We ran r2SCAN meta-GGA on a (202̄1) slab of Rb₂In₄O₇ (P3̄1m, #162) and found that its surface energy σ is 0.91 J m-2.
We ran r2SCAN+rVV10 on Ce₄GeTe₃ (I4/mmm, #139) and found that its density is 6.58 g cm⁻³, its formation energy with respect to competing phases is 23 meV atom⁻¹, its cohesive energy is 5.15 eV atom⁻¹ and its N(EF) is 0.58 per eV per atom.